{"formula": "ordered Ba0.5Sr0.5Hf0.5Zr0.5O3", "sg": "Pmmm", "case": "+0.5% strain applied along the [001] axis", "xc": "PET-OMat-S+D3(BJ) (machine-learned potential)", "strain energy [meV atom⁻¹]": 0.271, "uniaxial normal stress (compression negative) [GPa]": 1.178}
{"formula": "ordered Al0.75Ga0.25As", "sg": "P-43m", "case": "+4.5% biaxial (111) strain at constant perpendicular cell length", "xc": "HSE06 hybrid DFT", "remark": "doubtful: it includes the strain energy of another functional's geometry", "strain energy [meV atom⁻¹]": 76.73}
{"formula": "CoPt2NiSi4", "sg": "Pm", "case": "(010) in-plane biaxial strain of -2%", "xc": "GGA-PBEsol", "strain energy [meV atom⁻¹]": 6.866, "direction-averaged in-plane stress σip (positive for tension) [GPa]": -4.441}
{"formula": "ordered Ga0.75Al0.25As", "sg": "Pmm2", "case": "+1% strain applied along the [100] axis", "xc": "PET-OMAD-S (machine-learned potential)", "strain energy [meV atom⁻¹]": 0.619, "uniaxial normal stress (compression negative) [GPa]": 0.912}
{"formula": "CdI2-type MgI2", "sg": "P-3m1", "case": "-1.6% biaxial strain in the (0001) plane", "xc": "r2SCAN+rVV10", "strain energy [meV atom⁻¹]": 3.634, "direction-averaged in-plane stress σip (positive for tension) [GPa]": -1.072}
{"formula": "2H-WSSe", "sg": "P63mc", "case": "+4.5% shear strain between [1-100] and [11-20]", "xc": "DFT-LDA", "strain energy [meV atom⁻¹]": 10.88, "stress in shear [GPa]": 4.232}
{"formula": "Ta2Nb4C3", "sg": "P-3m1", "case": "-1.5% uniaxial strain along [1-100]", "xc": "SevenNet-l3i5 (machine-learned potential)", "strain energy [meV atom⁻¹]": 2.441, "uniaxial normal stress (compression negative) [GPa]": -3.620}
{"formula": "NiHI", "sg": "P63/mmc", "case": "+1.5% [0001] uniaxial strain, lateral dimensions fixed", "xc": "PET-OMAD-S (machine-learned potential)", "strain energy [meV atom⁻¹]": 1.809, "uniaxial normal stress (compression negative) [GPa]": 2.200}
{"formula": "InGa4AlN6", "sg": "Cm", "case": "+1% strain applied along the [100] axis", "xc": "MACE-MPA-0 (machine-learned potential)", "strain energy [meV atom⁻¹]": 0.904, "uniaxial normal stress (compression negative) [GPa]": 2.388}
{"formula": "C", "sg": "Fd-3m", "case": "-0.5% uniaxial strain along [110]", "xc": "GGA-PBEsol", "strain energy [meV atom⁻¹]": 0.557, "uniaxial normal stress (compression negative) [GPa]": -5.898}
{"formula": "tetragonal AgGaS2", "case": "(001) in-plane biaxial strain of +2%", "xc": "PET-OMAD-S+D3(BJ) (machine-learned potential)", "strain energy [meV atom⁻¹]": 2.737, "direction-averaged in-plane stress σip (positive for tension) [GPa]": 1.007}
{"formula": "Cd4SeTe3", "sg": "Cm", "case": "+2.4% biaxial strain in the (100) plane", "xc": "PET-OMat-S (machine-learned potential)", "strain energy [meV atom⁻¹]": 8.116, "direction-averaged in-plane stress σip (positive for tension) [GPa]": 1.521}
{"formula": "ordered Cd0.8Zn0.2Se0.2S0.8", "sg": "Cm", "case": "-1.2% strain applied along the [010] axis", "xc": "BLYP", "strain energy [meV atom⁻¹]": 0.660, "uniaxial normal stress (compression negative) [GPa]": -0.678}
{"formula": "TiPBr", "case": "ultrathin sheet, uniaxial strain of +3% in the sheet plane, transverse to the shortest primitive vector, no Poisson relaxation", "xc": "GGA-PBEsol", "strain energy [meV atom⁻¹]": 10.57, "uniaxial stress as force per unit width (positive for tension) [N/m]": 3.813}
{"formula": "Mn2AlB2 MAB phase", "sg": "Cmmm", "case": "+2.4% uniaxial strain along [100], other dimensions held", "xc": "CHGNet 0.3.0 (machine-learned potential)", "strain energy [meV atom⁻¹]": 3.567, "uniaxial normal stress (compression negative) [GPa]": 5.185}
{"formula": "Fe3CoNi", "sg": "Fmm2", "case": "(100) in-plane biaxial strain of -2.4%", "xc": "PET-OMat-S (machine-learned potential)", "strain energy [meV atom⁻¹]": 4.007, "direction-averaged in-plane stress σip (positive for tension) [GPa]": -2.278}
{"formula": "SnSSe", "sg": "P2/m", "case": "+1% uniaxial strain along [001]", "xc": "r2SCAN+D3(BJ)-ATM", "strain energy [meV atom⁻¹]": 0.835, "uniaxial normal stress (compression negative) [GPa]": 1.072}
{"formula": "Mn3Pt", "sg": "P63/mmc", "case": "+4.5% strain applied along the [1-100] axis", "xc": "revPBE", "remark": "doubtful: it includes the strain energy of another functional's geometry", "strain energy [meV atom⁻¹]": -2.756}
{"formula": "HfZr2N3", "sg": "P2/m", "case": "(001) in-plane biaxial strain of +0.75%", "xc": "SevenNet-0 (machine-learned potential)", "strain energy [meV atom⁻¹]": 1.377, "direction-averaged in-plane stress σip (positive for tension) [GPa]": 2.425}
{"formula": "Bi2Se3", "sg": "Pnma", "case": "+2% biaxial (100) strain at constant perpendicular cell length", "xc": "PBE+D3(BJ)", "strain energy [meV atom⁻¹]": 6.337, "direction-averaged in-plane stress σip (positive for tension) [GPa]": 1.786}
{"formula": "GeSi2O6", "sg": "C222", "case": "+1.6% biaxial (010) strain at constant perpendicular cell length", "xc": "GGA-PBEsol", "strain energy [meV atom⁻¹]": 6.180, "direction-averaged in-plane stress σip (positive for tension) [GPa]": 4.334}
{"formula": "SrCaNCl", "sg": "R3m", "case": "(0001) in-plane biaxial strain of +3.6%", "xc": "GGA-PBE", "strain energy [meV atom⁻¹]": 20.07, "direction-averaged in-plane stress σip (positive for tension) [GPa]": 3.980}
{"formula": "In6P3As2Sb", "sg": "P3m1", "case": "-0.5% biaxial strain in the (0001) plane", "xc": "MACE-MPA-0+D3(BJ) (machine-learned potential)", "strain energy [meV atom⁻¹]": 0.484, "direction-averaged in-plane stress σip (positive for tension) [GPa]": -0.558}
{"formula": "ordered Ba0.5Sr0.5RuO3", "sg": "Amm2", "case": "+1% strain applied along the [001] axis", "xc": "MACE-MPA-0 (machine-learned potential)", "strain energy [meV atom⁻¹]": 0.578, "uniaxial normal stress (compression negative) [GPa]": 1.412}